Q: What does r²SCAN+D3(BJ) give for tin disulfide (R-3m, No. 166) (+2.4% [1-100] uniaxial strain, lateral dimensions fixed)?
A: The energy relative to the unstrained cell is 5.246 meV/atom and the uniaxial stress, positive in tension is 3.037 GPa.

Q: What does r2SCAN give for Y2CoNi4Si3 (P-4m2, No. 115) (ε_[100] = -1%, uniaxial)?
A: The net moment is 0.24 μB per atom.

Q: What does HSE06 give for MoPt3 (Pmmm)?
A: The calculated band gap is 0.00 eV.

Q: What does PET-OMat-S (machine-learned potential) give for ScPtNiGa (P6_3mc, No. 186)?
A: The energy of formation is -0.81 eV per atom.

Q: What does LDA give for CrPt3Se8 (C2/m)?
A: The net moment is 0.22 μB per atom.

Task: estimate the vdW-DF-cx result for CaAgPb2 (P4/nmm, No. 129).
Answer: energy of formation -0.28 eV per atom

Task: estimate the PBEsol result for Mg3Zn3S2Se4 (P3m1, No. 156).
Answer: elastic Debye temperature 272.2 K

Task: estimate the rev-vdW-DF2 result for Hf3PtSe8 (P-3m1, No. 164) (ε_biax = -1.5% in the (0001) plane).
Answer: energy relative to the unstrained cell 5.352 meV/atom and mean in-plane stress, positive in tension -2.264 GPa